Formula	Space group	Theory	Result
Ni₂SnRuO₆ (nickel tin ruthenium oxide)	R3̄m	r2SCAN+U+rVV10	volume 11 Å³/atom
ZnTa₂O₅ (zinc tantalum oxide)	I4₁/amd	r²SCAN	formation energy -2.4 eV/atom